Calculated properties

H-terminated Si(110) (except at the reaction site), reaction SiH2CH3* + H* → SiH2* + CH4(g) (elimination from an adsorbed fragment; the group's CH3 leaves with the other site's H) at two bonded surface atoms (Si-SiH2CH3 and Si-H), 1.25 nm² supercell
functional: HSE06-D3(BJ)//r2SCAN+rVV10 with a ωB97M-V cluster correction
remark: not checked against measurements
E_a: 3.01 eV

α-cristobalite SiO2(101) with single silanols (one OH per surface Si) at 4.9 per nm², reaction O-HfCl3* + Me2NNH2 → O-HfCl2(NHNMe2)* + HCl (co-reactant's ligand exchange; following O-H* + HfCl4 → O-HfCl3* + HCl; the grafted Hf is bonded to one O and one OH of the surface), 1.63 nm² surface cell
functional: r2SCAN+rVV10
remark: this method missed its lab check on barriers; a barrierless path may exist; a lower path may exist; the saddle may be that of another motion
activation barrier relative to the adsorbed state: 1.05 eV
ΔE_TS with reactants at infinite separation as reference: -0.17 eV
reverse barrier height with respect to an intermediate: 0.39 eV
maximum uphill energy along the full pathway through desorption, from any state to any later one: 1.43 eV